MACE-MPA-0 (machine-learned potential) gives monoclinic Mg3Zn2O5 in No. 12 a bulk modulus B of 159 GPa.
PET-OMat-S (machine-learned potential) predicts that Cd2AsCl in R3m has a bulk modulus B of 24 GPa.
GGA-PBEsol predicts that Mg2GeSiN4 in Pc has a bulk modulus B of 166 GPa.
PET-MAD-S 1.6 (machine-learned potential) gives hexagonal NaScAg2As2 in No. 189 a bulk modulus B of 61 GPa.